DFT results

| crystal | theory | remark | activation energy relative to the separately adsorbed reactants [eV] |
|---|---|---|---|
| Langmuir–Hinshelwood step ZnCl(a) + H(a) → Zn(a) + HCl(a) on the (0001) face of Ru | rev-vdW-DF2 | this method missed its lab check | 1.47 |
| reaction Mo((CH3)3CN)2(C2H5)Cl* + H* → Mo((CH3)3CN)2Cl* + C2H6* on Mo(110) | RPBE//rev-vdW-DF2 | a bond is so stretched that an adsorbate may be little more than its pieces; the barrier may be far too high, as the path may not begin at the reactant's lowest pose | 1.44 |